InGa3N3As (#156) was studied in HSE06, where its near-Fermi-level density of states (DOS, window half-width ≈ 0.2 eV) equals 0.050 states/eV per atom.

Within r2SCAN+D3(BJ), ZnIn2 (Cmmm) is found to have a near-Fermi-level density of states (DOS, window half-width ≈ 0.2 eV) of 0.378 states/eV per atom.

Within GGA-PBEsol, YRu2SiP (#107) (keeping the YFe2SiP lattice) is found to have a near-Fermi-level density of states (DOS, window half-width ≈ 0.2 eV) of 0.422 states/eV per atom.

AuPd5As (#123) was studied in MS-B86bl, where its near-Fermi-level density of states (DOS, window half-width ≈ 0.2 eV) equals 0.492 states/eV per atom.

platinum monoboride (#164) was studied in LAK, where its near-Fermi-level density of states (DOS, window half-width ≈ 0.2 eV) equals 0.082 states/eV per atom.

Sc3As2S (#71) (pressurized to 10 GPa) was studied in HSE06, where its near-Fermi-level density of states (DOS, window half-width ≈ 0.2 eV) equals 0.207 states/eV per atom.

Within GGA-PBEsol, CaCu2Zn3 (P6/mmm) is found to have a near-Fermi-level density of states (DOS, window half-width ≈ 0.2 eV) of 0.422 states/eV per atom, a polarization-averaged intraband plasma energy of 6.671 eV, an ab-plane unscreened plasma frequency of 6.006 eV, a bare c-axis plasma frequency ωp,c of 7.832 eV, a ρ0λ averaged over transport directions of 10.09 10⁻¹⁶ Ω m² and an in-plane ρλ product of 12.23 10⁻¹⁶ Ω m².

Within LDA, B19 MoRh is found to have a near-Fermi-level density of states (DOS, window half-width ≈ 0.2 eV) of 0.750 states/eV per atom and a mean carrier speed at the Fermi energy of 5.192 10⁵ m/s.

AuB (#139) (keeping the PtB lattice) was studied in r²SCAN, where its near-Fermi-level density of states (DOS, window half-width ≈ 0.2 eV) equals 0.399 states/eV per atom, its mean carrier speed at the Fermi energy equals 7.334 10⁵ m/s, its polarization-averaged intraband plasma energy equals 6.814 eV, its ab-plane unscreened plasma frequency equals 7.671 eV, its bare c-axis plasma frequency ωp,c equals 4.650 eV and its ρ0λ averaged over transport directions equals 8.592 10⁻¹⁶ Ω m².

ZrV2C2 (#166) was studied in optB88-vdW, where its near-Fermi-level density of states (DOS, window half-width ≈ 0.2 eV) equals 0.450 states/eV per atom.

Within optB88-vdW, Ca2AgGa (#123) is found to have a near-Fermi-level density of states (DOS, window half-width ≈ 0.2 eV) of 0.666 states/eV per atom.

Mo3Ge (#123) was studied in LDA, where its near-Fermi-level density of states (DOS, window half-width ≈ 0.2 eV) equals 1.068 states/eV per atom and its mean carrier speed at the Fermi energy equals 3.807 10⁵ m/s.

Within optB88-vdW, Ta2W2Cu (#139) is found to have a near-Fermi-level density of states (DOS, window half-width ≈ 0.2 eV) of 0.626 states/eV per atom.

Within r2SCAN+SOC, AgCu7 (#123) is found to have a near-Fermi-level density of states (DOS, window half-width ≈ 0.2 eV) of 0.286 states/eV per atom.

Within r²SCAN, Mo3VSi4 (Pmmm) is found to have a near-Fermi-level density of states (DOS, window half-width ≈ 0.2 eV) of 0.668 states/eV per atom.

Ca4AgAs (#10) was studied in SOGGA, where its near-Fermi-level density of states (DOS, window half-width ≈ 0.2 eV) equals 0.615 states/eV per atom.

Within r²SCAN, MgRuPdIn (#216) (-2.4% biaxial strain in (111), no Poisson relaxation) is found to have a near-Fermi-level density of states (DOS, window half-width ≈ 0.2 eV) of 0.370 states/eV per atom, a mean carrier speed at the Fermi energy of 6.267 10⁵ m/s, an E_strain of 21.42 meV atom⁻¹ and an avg. in-plane stress (+ = tension) of -9.556 GPa.

LiZrCu4 (#216) (under +3% shear between [110] and [001]) was studied in GGA-PBEsol, where its near-Fermi-level density of states (DOS, window half-width ≈ 0.2 eV) equals 0.589 states/eV per atom, its E_strain equals 2.511 meV atom⁻¹ and its shear stress σs equals 1.999 GPa.

Within LDA, Mo2CSi (Imm2) (remark: doubtful: the cells may differ in a second way, such as a distortion that only some of them made, so their differences needn't come from the stated change) is found to have a near-Fermi-level density of states (DOS, window half-width ≈ 0.2 eV) of 0.531 states/eV per atom and a mean carrier speed at the Fermi energy of 3.947 10⁵ m/s.

Within r²SCAN, Nb3Rh (#225) is found to have a near-Fermi-level density of states (DOS, window half-width ≈ 0.2 eV) of 0.602 states/eV per atom, a mean carrier speed at the Fermi energy of 3.907 10⁵ m/s, a polarization-averaged intraband plasma energy of 4.320 eV and a ρ0λ averaged over transport directions of 13.05 10⁻¹⁶ Ω m².

SnGe5 (#156) (pressurized to 6 GPa) was studied in r²SCAN, where its near-Fermi-level density of states (DOS, window half-width ≈ 0.2 eV) equals 0.020 states/eV per atom.

Within LAK, ScIrCoGa (F-43m) is found to have a near-Fermi-level density of states (DOS, window half-width ≈ 0.2 eV) of 0.237 states/eV per atom and a mean carrier speed at the Fermi energy of 2.733 10⁵ m/s.

Within HSE06, diplatinum silicide (#139) is found to have a near-Fermi-level density of states (DOS, window half-width ≈ 0.2 eV) of 0.205 states/eV per atom and a mean carrier speed at the Fermi energy of 12.60 10⁵ m/s.

TiNi2Si2 (#127) was studied in GGA-PBEsol, where its near-Fermi-level density of states (DOS, window half-width ≈ 0.2 eV) equals 0.610 states/eV per atom, its spin polarisation of the electronic states near the Fermi level equals 0.17 %, its polycrystalline shear modulus in the Voigt-Reuss-Hill approximation equals 72.65 GPa, its modulus of elasticity (Hill average) equals 193.0 GPa, its elastic constant C11 equals 334.4 GPa and its elastic constant C12 equals 139.2 GPa.